With HSE06, we obtain for rhombohedral Y$_2$Sc$_2$AlN$_5$ in No. 160 (uniaxially strained by +1% along [1-100]) a frequency of the lowest Γ-point optical mode (negative values denote imaginary frequencies) of 103.7 cm^-1.

Calculations on monoclinic Cs$_2$LaBiS$_4$ in No. 10 (same cell size and shape as Rb$_2$LaBiS$_4$) with PBEsol yield a frequency of the lowest Γ-point optical mode (negative values denote imaginary frequencies) of 41.84 cm^-1, a ⟨ε$_∞$⟩ of 6.436 and a long-wavelength index of refraction (isotropic average) of 2.537.

With PBEsol, we obtain for TaTi2Mo3Al2 in C2 a frequency of the lowest Γ-point optical mode (negative values denote imaginary frequencies) of 84.91 cm^-1.

With r2SCAN, we obtain for trigonal TaTi$_2$SiC$_4$ in No. 156 (uniaxially strained by -1.6% along [0001]) a frequency of the lowest Γ-point optical mode (negative values denote imaginary frequencies) of 84.37 cm^-1.

With PET-MAD-S 1.6 (machine-learned potential), we obtain for tetragonal AgCuZnSnTe$_4$ in No. 82 a frequency of the lowest Γ-point optical mode (negative values denote imaginary frequencies) of 43.72 cm^-1, an orientation-averaged phonon thermal conductivity at room temperature of 4.008 W/mK, a lattice contribution to the thermal conductivity normal to the c axis at room temperature of 4.186 W/mK, a c-axis lattice thermal conductivity at room temperature of 3.651 W/mK and a κ$_l$,avg (300 K, no isotope scattering) of 4.056 W/mK.

Calculations on trigonal Sn$_2$GeSe$_3$ in No. 156 with r2SCAN yield a frequency of the lowest Γ-point optical mode (negative values denote imaginary frequencies) of 46.55 cm^-1.

Calculations on monoclinic MoNi$_2$ in No. 15 with r²SCAN+rVV10 yield a frequency of the lowest Γ-point optical mode (negative values denote imaginary frequencies) of 102.7 cm^-1.

Calculations on Ta5Ru in C2/m (+3% uniaxial strain along [010]) with PBEsol yield a frequency of the lowest Γ-point optical mode (negative values denote imaginary frequencies) of 118.4 cm^-1.

With r2SCAN, we obtain for hexagonal Ru$_5$Ni in No. 187 (at 10 GPa) a frequency of the lowest Γ-point optical mode (negative values denote imaginary frequencies) of 85.70 cm^-1.

Calculations on tetragonal BaLiIn$_3$ in No. 119 with PBEsol yield a frequency of the lowest Γ-point optical mode (negative values denote imaginary frequencies) of 48.01 cm^-1.

Calculations on KMgRhH6 in F-43m with PBEsol yield a frequency of the lowest Γ-point optical mode (negative values denote imaginary frequencies) of 56.92 cm^-1, a ⟨ε$_∞$⟩ of 4.523, a long-wavelength index of refraction (isotropic average) of 2.127 and a Δn (n$_e$ − n$_o$) of 0.000.

With PBEsol, we obtain for monoclinic CsC$_2$O$_2$ in No. 12 (uniaxially strained by -2.4% along [010]) a frequency of the lowest Γ-point optical mode (negative values denote imaginary frequencies) of 54.17 cm^-1, a ⟨ε$_∞$⟩ of 2.781 and a long-wavelength index of refraction (isotropic average) of 1.668.